Computed values

Ba3Rh7B2 (barium rhodium boride) [#12] / DFT-r2SCAN / lattice parameter a: 9.763 Å / b: 5.637 Å / lattice constant c: 8.285 Å
ordered Cd0.4Zn0.6S0.8Se0.2 [#119] / DFT-PBEsol / lattice parameter a: 3.943 Å / lattice constant c: 28.27 Å / density: 4.746 g/cm^3 / mean distance to the closest neighbouring atom: 2.385 Å / minimum nearest-neighbour distance: 2.342 Å
Fe-Ir compound FeIr3 [#221] / DFT-PBEsol (remark: doubtful) / lattice parameter a: 3.743 Å [observed: a = 3.792 Å (chengdeite)]
AgSe2NbO7 [#63], Ga(Se) center, 1 out of 8 / r2SCAN+D3(BJ) / lattice parameter a: 10.87 Å / b: 7.455 Å / lattice constant c: 7.298 Å / mean distance between the dopant and its 3 nearest neighbours: 1.860 Å / change in average atomic volume: -2.930 %
LaPS [Pnma], Ge substituting for P, 1 in 8 / DFT-r2SCAN / lattice parameter a: 5.763 Å / b: 5.657 Å / lattice constant c: 17.33 Å / mean distance between the dopant and its 2 nearest neighbours: 2.363 Å / change in average atomic volume: 0.765 %
ordered Mg0.5Hg0.5SnAs2 [#82], Bi(Sn) center (site 1 of 2), 1 out of 8 / DFT-r2SCAN / lattice parameter a: 6.139 Å / lattice constant c: 12.07 Å / mean distance between the dopant and its 4 nearest neighbours: 2.788 Å / change in average atomic volume: 1.333 %
Ag2ZnSiS4 [Pmn21] / DFT-HSE06 / lattice parameter a: 7.384 Å / b: 7.069 Å / lattice constant c: 6.464 Å / density: 4.306 g/cm^3 / mean distance to the closest neighbouring atom: 2.258 Å / minimum nearest-neighbour distance: 2.121 Å [observed: Ag2ZnSiS4 (monoclinic, Pc): density 4.366 g/cm³ (calculated from X-ray cell)]
stannite copper cadmium germanium selenide, Ca(Cd) center, 1 out of 4 / DFT-HSE06 / lattice parameter a: 5.870 Å / lattice constant c: 11.01 Å / mean distance between the dopant and its 4 nearest neighbours: 2.796 Å / change in average atomic volume: 1.321 %
Nb2LaRb2O7Cl [#123], N(O) center (6-fold site), 7.14% N doping / DFT-r2SCAN / lattice parameter a: 3.886 Å / lattice constant c: 15.15 Å / mean distance between the dopant and its 2 nearest neighbours: 2.331 Å / change in average atomic volume: 0.503 %
Sr5Bi3O (strontium bismuth oxide) [#69] / DFT-PBEsol (remark: doubtful: the cell's symmetry or starting geometry may have kept it from a lower structure) / lattice parameter a: 12.36 Å / b: 12.40 Å / lattice constant c: 15.25 Å
HgPbSSe [#156] / DFT-r2SCAN / lattice parameter a: 4.291 Å / lattice constant c: 7.173 Å
LaFe2Si (lanthanum iron silicide) [#160] / DFT-r2SCAN / lattice parameter a: 4.074 Å / lattice constant c: 16.02 Å
L12 SnPt3 / DFT-r2SCAN / lattice parameter a: 4.025 Å / density: 17.92 g/cm^3 / mean distance to the closest neighbouring atom: 2.846 Å / minimum nearest-neighbour distance: 2.846 Å [observed: a = 3.99 Å (cP4)]
HfMoO4 (hafnium molybdenum oxide) [#141], Cr(Mo) center, 1 out of 4 / DFT-r2SCAN / lattice parameter a: 4.970 Å / lattice constant c: 9.941 Å / mean distance between the dopant and its 8 nearest neighbours: 2.111 Å / change in average atomic volume: -1.492 %
Bi4As2S3 [P-3m1], Se substituting for As, 1 in 8 / r2SCAN+D3(BJ) / lattice parameter a: 4.136 Å / lattice constant c: 16.07 Å / mean distance between the dopant and its 6 nearest neighbours: 3.038 Å / change in average atomic volume: 0.700 %
Mg-V-Pd compound MgVPd14 [#123], Ag(Pd) center (site 1 of 5), 1 out of 28 / DFT-r2SCAN / lattice parameter a: 5.518 Å / lattice constant c: 7.847 Å / mean distance between the dopant and its 12 nearest neighbours: 2.810 Å / change in average atomic volume: 0.521 %